Calculated properties

MgAl2S4 (Fd-3m), interstitial H | r²SCAN+rVV10, against HSE06's band edges | interstitial hydrogen's donor level below the conduction-band bottom: 1.14 eV | defect's acceptor level, above the valence-band top: 2.36 eV | defect's deepest level, from the nearer band edge: 1.14 eV
CdBrCl (I4/m, no. 87), Hᵢ center | r²SCAN+rVV10, against HSE06's band edges | interstitial hydrogen's donor level below the conduction-band bottom: 0.93 eV | defect's acceptor level, above the valence-band top: 3.16 eV | defect's deepest level, from the nearer band edge: 0.93 eV
GaAlS₃ (Cc, no. 9), Hᵢ center | r²SCAN, against HSE06's band edges | interstitial hydrogen's donor level below the conduction-band bottom: 1.28 eV | defect's acceptor level, above the valence-band top: 2.12 eV | defect's deepest level, from the nearer band edge: 1.28 eV
vacancy-ordered double perovskite Cs₂TeCl₆, Hᵢ center | r²SCAN+rVV10, against HSE06's band edges | interstitial hydrogen's donor level below the conduction-band bottom: 1.44 eV | defect's acceptor level, above the valence-band top: 2.08 eV | defect's deepest level, from the nearer band edge: 1.44 eV